Calculated properties

| crystal | functional | remark | BDE at 0 K [eV] |
|---|---|---|---|
| the gas-phase dissociation PH2Et → PH2 + C2H5 | CCSD(T)//ωB97X-D3(BJ) | not checked against measurements | 2.92 |
| the gas-phase dissociation ZrCl(NH2)3 → ZrCl(NH2)2 + NH2 | CCSD(T)//ωB97X-D3(BJ) | not checked against measurements | 4.27 |